Simulation summary

triuranium silicide (U<sub>3</sub>Si) (I4/mcm, No. 140), (101)-oriented surface, 7.3 Å thick layer by DFT (r2SCAN) → surface formation energy 1.82 J/m^2